{"compound": "CuInSbSe4", "space_group": "Imma", "system": "on the lattice of CuInSbS4", "method": "LDA+U", "calculated bandgap [eV]": 0.00}